Simulation summary

## Hf3Au2 [I4/mmm]
r2SCAN meta-GGA results
remark: metallic, and in good metals electrons carry most of the heat
bulk over shear modulus: 2.35
longitudinal sound speed: 3.67 km/s
transverse sound speed: 1.91 km/s
mean sound speed: 2.14 km/s
Debye temperature: 235 K
minimum lattice thermal conductivity: 0.57 W/(m K)